We ran r²SCAN on Cu on Zn's site in zinc-blende ZnSe (space group F-43m) (charge -1) (remark: such values missed their lab check, which had only other elements) and found that its Se 3d core-electron binding energy shift ΔCEBE referenced to defect-free bulk (initial-state model, mean of 4 atoms at a distance of 2.4 Å from the defect centre) is -0.61 eV and its Zn 2p core-electron binding energy shift ΔCEBE referenced to defect-free bulk (initial-state model, mean of 11 atoms at a distance of 4.0 Å from the defect centre) is -0.39 eV.